Simulation summary

B3LYP-D4/C-PCM gives the reaction intermediate for cleavage of the Si–Ge bond in SiH2(GeH3)-GeH3 (SiGe cluster model) by NH3 in aqueous solution (3 further explicit waters, etchant at 1 mol/L, direct path with no adduct; at this point: with the bond broken and a new group on the center) a Si-Ge distance (bond to the leaving group) of 3.450 Å, a Si-N distance (new bond) of 1.920 Å and an angle between the new bond and the bond to the leaving group of 163 degrees.
B3LYP-D4/C-PCM gives the first transition state in the wet etching of SiGe by F⁻(aq), modeled as Si-Ge bond breaking in the SiH(OH)2-GeH3 cluster (3 further explicit waters, etchant at 1 mol/L, associative path; at this point: Si-F forms) a Si-Ge distance (bond to the leaving group) of 2.381 Å, a magnitude of the imaginary frequency of 75 cm-1, a Si-F distance (forming bond) of 2.344 Å and an angle between the forming bond and the bond to the leaving group of 76 degrees.
B3LYP-D4/C-PCM predicts that the Si(GeH3)2F-GeH3 cluster model of SiGe in the second intermediate state of silicon–germanium bond scission by OH⁻ in water (3 further explicit waters, etchant at 1 mol/L, associative path; at this point: with the bond broken and a new group on the center) has a Si-Ge distance (bond to the leaving group) of 4.381 Å, a Si-O distance (new bond) of 1.645 Å and an angle between the new bond and the bond to the leaving group of 93 degrees.
B3LYP-D4/C-PCM predicts that the transition state in the aqueous oxidation of the Si-Ge bond of Si(GeH3)(OH)2-GeH3 (a cluster model of SiGe) by Cl2 (3 further explicit waters, etchant at 1 mol/L, one-step oxidation; at this point: Si-Cl forms, Ge-Cl forms, Si-Ge breaks and Cl-Cl breaks) has a Si-Ge distance (bond to the leaving group) of 2.561 Å, a magnitude of the imaginary frequency of 198 cm-1, a Si-Cl distance (forming bond) of 2.913 Å and an angle between the forming bond and the bond to the leaving group of 62 degrees.
B3LYP-D4/C-PCM gives the second intermediate in the aqueous cleavage of the Si-Ge bond of SiH2(OH)-Ge(GeH3)3 (a cluster model of SiGe) by F⁻ (3 further explicit waters, etchant at 1 mol/L, associative path; at this point: with the bond broken and a new group on the center) a Si-Ge distance (bond to the leaving group) of 4.554 Å, a Si-F distance (new bond) of 1.631 Å and an angle between the new bond and the bond to the leaving group of 139 degrees.
B3LYP-D4/C-PCM predicts that the first transition state for HF-assisted hydrolysis of the Si–Ge bond in Si(GeH3)(OH)2-GeH3 (SiGe cluster model) in aqueous solution (3 further explicit waters, etchant at 1 mol/L, direct path with no adduct; at this point: Si-O forms, Si-Ge breaks and H transfer) has a Si-Ge distance (bond to the leaving group) of 3.016 Å, a magnitude of the imaginary frequency of 94 cm-1, a Si-O distance (forming bond) of 1.723 Å and an angle between the forming bond and the bond to the leaving group of 176 degrees.
B3LYP-D4/C-PCM gives TS2 (aqueous Si–Ge cleavage by OH⁻, SiH(GeH3)(OH)-GeH3 cluster model of SiGe) (3 further explicit waters, etchant at 1 mol/L, associative path; at this point: Si-Ge breaks) a Si-Ge distance (bond to the leaving group) of 3.126 Å and a magnitude of the imaginary frequency of 67 cm-1.
B3LYP-D4/C-PCM predicts that the first transition state in the aqueous cleavage of the Si-Ge bond of Si(OH)3-GeH3 (a cluster model of SiGe) by OH⁻ (3 further explicit waters, etchant at 1 mol/L, associative path; at this point: Si-O forms and H transfer) has a Si-Ge distance (bond to the leaving group) of 2.378 Å, a magnitude of the imaginary frequency of 133 cm-1, a Si-O distance (forming bond) of 2.467 Å and an angle between the forming bond and the bond to the leaving group of 78 degrees.
B3LYP-D4/C-PCM gives the first intermediate in the aqueous cleavage of the Si-Ge bond of SiH2F-GeH3 (a cluster model of SiGe) by water (3 further explicit waters, in pure water, associative path; at this point: adduct) a Si-Ge distance (bond to the leaving group) of 2.408 Å, a Si-O distance (new bond) of 1.875 Å and an angle between the new bond and the bond to the leaving group of 89 degrees.
B3LYP-D4/C-PCM predicts that the first transition state in the aqueous cleavage of the Si-Ge bond of SiH2(GeH3)-GeH3 (a cluster model of SiGe) by water (helped by ethylenediamine) (3 further explicit waters, etchant at 1 mol/L, associative path; at this point: Si-O forms) has a Si-Ge distance (bond to the leaving group) of 2.385 Å, a magnitude of the imaginary frequency of 116 cm-1, a Si-O distance (forming bond) of 2.388 Å and an angle between the forming bond and the bond to the leaving group of 84 degrees.
B3LYP-D4/C-PCM predicts that the first transition state in the aqueous oxidation of the Si-Ge bond of Si(SiH3)2(OH)-GeH3 (a cluster model of SiGe) by H2O2 (3 further explicit waters, etchant at 1 mol/L, multistep oxidation; at this point: Si-O forms and H transfer) has a Si-Ge distance (bond to the leaving group) of 2.518 Å, a magnitude of the imaginary frequency of 412 cm-1, a Si-O distance (forming bond) of 2.005 Å and an angle between the forming bond and the bond to the leaving group of 174 degrees.
B3LYP-D4/C-PCM predicts that the intermediate in the aqueous oxidation of the Si-Ge bond of SiH2(OH)-Ge(GeH3)3 (a cluster model of SiGe) by HO2⁻ (3 further explicit waters, etchant at 1 mol/L, multistep oxidation; at this point: adduct) has a Si-Ge distance (bond to the leaving group) of 2.618 Å.
B3LYP-D4/C-PCM predicts that the reaction intermediate for cleavage of the Si–Ge bond in SiH2(GeH3)-GeH3 (SiGe cluster model) by H3PO4 in aqueous solution (3 further explicit waters, etchant at 1 mol/L, direct path with no adduct; at this point: with the bond broken and a new group on the center) has a Si-Ge distance (bond to the leaving group) of 6.355 Å, a Si-O distance (new bond) of 1.695 Å and an angle between the new bond and the bond to the leaving group of 52 degrees.
B3LYP-D4/C-PCM gives the SiH2(OH)-GeH3 cluster model of SiGe in the second intermediate state of silicon–germanium bond scission by OH⁻ in water (3 further explicit waters, etchant at 1 mol/L, associative path; at this point: with the bond broken and a new group on the center) a Si-Ge distance (bond to the leaving group) of 4.485 Å.
B3LYP-D4/C-PCM gives the second intermediate in the aqueous cleavage of the Si-Ge bond of Si(OSiH3)2(GeH3)-GeH3 (a cluster model of SiGe under its native oxide) by OH⁻ (3 further explicit waters, etchant at 1 mol/L, associative path; at this point: with the bond broken and a new group on the center) a Si-Ge distance (bond to the leaving group) of 4.497 Å.
B3LYP-D4/C-PCM predicts that the second intermediate in the aqueous cleavage of the Si-Ge bond of Si(OSiH3)3-GeH3 (a cluster model of SiGe under its native oxide) by HF2⁻ (3 further explicit waters, etchant at 1 mol/L, associative path; at this point: with the bond broken and a new group on the center) has a Si-Ge distance (bond to the leaving group) of 4.163 Å, a Si-F distance (new bond) of 1.607 Å and an angle between the new bond and the bond to the leaving group of 169 degrees.
B3LYP-D4/C-PCM gives the first reaction intermediate formed when HF breaks the Si-Ge bond of Si(GeH3)2(OH)-GeH3 (a model cluster for SiGe) in water (3 further explicit waters, etchant at 1 mol/L, associative path; at this point: adduct) a Si-Ge distance (bond to the leaving group) of 2.518 Å, a Si-F distance (new bond) of 1.839 Å and an angle between the new bond and the bond to the leaving group of 174 degrees.
B3LYP-D4/C-PCM predicts that the TS2 structure on the Si–Ge cleavage pathway of Si(SiH3)2(OH)-GeH3 (a molecular model of SiGe) reacting with HF in water (3 further explicit waters, etchant at 1 mol/L, associative path; at this point: Si-Ge breaks) has a Si-Ge distance (bond to the leaving group) of 3.578 Å and a magnitude of the imaginary frequency of 42 cm-1.
B3LYP-D4/C-PCM gives the third intermediate in the aqueous cleavage of the Si-Ge bond of SiH(GeH3)F-GeH3 (a cluster model of SiGe) by F⁻ (3 further explicit waters, etchant at 1 mol/L, associative path; at this point: with the bond broken and a new group on the center) a Si-Ge distance (bond to the leaving group) of 5.669 Å, a Si-O distance (new bond) of 1.993 Å and an angle between the new bond and the bond to the leaving group of 43 degrees.
B3LYP-D4/C-PCM predicts that the first transition state in the aqueous oxidation of the Si-Ge bond of SiH2(OH)-GeH3 (a cluster model of SiGe) by HO2⁻ (3 further explicit waters, etchant at 1 mol/L, multistep oxidation; at this point: Si-O forms) has a Si-Ge distance (bond to the leaving group) of 2.388 Å, a magnitude of the imaginary frequency of 49 cm-1, a Si-O distance (forming bond) of 2.520 Å and an angle between the forming bond and the bond to the leaving group of 76 degrees.
B3LYP-D4/C-PCM predicts that the third transition state in the aqueous cleavage of the Si-Ge bond of Si(OSiH3)3-GeH3 (a cluster model of SiGe under its native oxide) by F⁻ (3 further explicit waters, etchant at 1 mol/L, associative path; at this point: Si-O forms) has a Si-Ge distance (bond to the leaving group) of 4.498 Å, a magnitude of the imaginary frequency of 127 cm-1, a Si-O distance (forming bond) of 2.345 Å and an angle between the forming bond and the bond to the leaving group of 65 degrees.
B3LYP-D4/C-PCM gives the first intermediate in the aqueous cleavage of the Si-Ge bond of Si(GeH3)F2-GeH3 (a cluster model of SiGe) by F⁻ (3 further explicit waters, etchant at 1 mol/L, associative path; at this point: adduct) a Si-Ge distance (bond to the leaving group) of 2.399 Å.
B3LYP-D4/C-PCM predicts that the second intermediate in the aqueous cleavage of the Si-Ge bond of SiH2F-GeH3 (a cluster model of SiGe) by F⁻ (3 further explicit waters, etchant at 1 mol/L, associative path; at this point: adduct) has a Si-Ge distance (bond to the leaving group) of 2.531 Å, a Si-O distance (new bond) of 2.210 Å and an angle between the new bond and the bond to the leaving group of 85 degrees.